Q: What does GGA-PBEsol give for AlYN$_{2}$ [R$\bar{3}$m]?
A: The mean electron effective mass is 0.31 m_e.

Task: estimate the GLLB-SC result for Zr$_{3}$Si$_{3}$N$_{8}$ [Pm] (remark: doubtful).
Answer: mean electron effective mass 1.43 m_e

Task: estimate the rSCAN result for ZnCd$_{5}$S$_{5}$Se [P31m].
Answer: mean electron effective mass 0.15 m_e

Task: estimate the GGA-PBEsol result for Zn2SSe [P3m1] (-0.5% uniaxial strain along [0001]).
Answer: mean electron effective mass 0.13 m_e

Q: What does PBE+D3 give for Cu$_{6}$Na$_{3}$K$_{3}$As$_{4}$ [Cm] (under biaxial strain of -0.75% in the (001) plane) (remark: doubtful)?
A: The mean electron effective mass is 0.30 m_e.

Q: What does revPBE give for BiY$_{3}$O$_{4}$Se$_{2}$ [Amm2] (ε$_{biax}$ = +1% in the (010) plane, all other strains zero)?
A: The mean electron effective mass is 0.95 m_e.

Task: estimate the GFN1-xTB (tight binding) result for HfSi$_{3}$C$_{4}$ [P3m1] (pressurized to 20 GPa).
Answer: mean electron effective mass 3.28 m_e

Q: What does rev-vdW-DF2 give for RuO$_{4}$ [C2/c]?
A: The mean electron effective mass is 2.44 m_e.

Q: What does DFT-LDA give for Ti$_{2}$ZrGeO$_{8}$ [Cm] (under +1.5% shear between [100] and [010]) (remark: doubtful)?
A: The mean electron effective mass is 0.98 m_e.

Q: What does GGA-PBE give for TiZrMn$_{2}$O$_{6}$ [R3]?
A: The mean electron effective mass is 2.25 m_e.

Task: estimate the GGA-PBEsol result for VPO$_{5}$ [C2/m] (under +3% shear between [010] and [100]) (remark: doubtful).
Answer: mean electron effective mass 3.73 m_e

Q: What does PW91 give for ordered Hg$_{0.25}$Zn$_{0.75}$S [P3m1] (under biaxial strain of +1.5% in the (0001) plane)?
A: The mean electron effective mass is 0.12 m_e.

Q: What does r²SCAN give for Ga$_{6}$ScYN$_{8}$ [C2/m] (remark: doubtful: the gap is so narrow that the bands may be inverted)?
A: The mean electron effective mass is 0.19 m_e.

Q: What does GFN1-xTB (tight binding) give for B$_{6}$N$_{5}$P [Cm] (under biaxial strain of +1.2% in the (001) plane)?
A: The mean electron effective mass is 1.69 m_e.

Task: estimate the r²SCAN result for AlGa$_{6}$P$_{3}$As$_{4}$ [R3m] (-3% [11$\bar{2}$0] uniaxial strain).
Answer: mean electron effective mass 0.29 m_e

Task: estimate the GGA-PBEsol result for cubic BP.
Answer: mean electron effective mass 0.31 m_e
In experiments on BP (F-43m), the electron mass is 0.67 m_e (zincblende, 300 K).

Q: What does r²SCAN give for In2GaAlO6 [R3]?
A: The mean electron effective mass is 0.26 m_e.

Task: estimate the GGA-PBEsol result for ordered Zr$_{0.5}$Ti$_{0.5}$O$_{2}$ [P$\bar{4}$m2] (pressurized to 6 GPa) (remark: doubtful).
Answer: mean electron effective mass 0.96 m_e

Q: What does LAK give for SnSi11 [Cm]?
A: The mean electron effective mass is 0.30 m_e.

Task: estimate the GGA-PBEsol result for HfTiPb$_{2}$O$_{6}$ [P4/mmm] (remark: doubtful).
Answer: mean electron effective mass 0.73 m_e

Q: What does GGA-PBE give for BaPbZr2O6 [Amm2] (at 6 GPa)?
A: The mean electron effective mass is 0.61 m_e.

Task: estimate the GGA-PBE result for GaIn$_{2}$ScO$_{6}$ [R3] (+1% [1$\bar{1}$00] uniaxial strain).
Answer: mean electron effective mass 0.28 m_e

Task: estimate the r²SCAN result for CdZn2Ga2O6 [R3m] (on the lattice of CdZn2In2O6).
Answer: mean electron effective mass 0.13 m_e

Q: What does r2SCAN+D3(BJ) give for H2O [P42nm] (+3.6% uniaxial strain along [001])?
A: The mean electron effective mass is 0.45 m_e.